First-principles data

Crystal & Case & Functional & Wall thickness 2ξ for a tanh profile [Å] \\
\hline
the 180° domain wall on (10-10) in R3c LiTaO3 & the X wall, at +2% biaxial strain across the polar axis & PBEsol & 2.5 \\